DFT results

Cu substituting for Ga near the a-Al2O3/a-InGa3Zn2O8 interface, distance to interface 1 = 0.4 Å, in a-InGa3Zn2O8, O coordination number 4 by HSE06 (remark: one site in one model; this method missed its lab check) => isotropic HFCC (63Cu) of the atom with the largest spin population, charge state -1 -256.3 MHz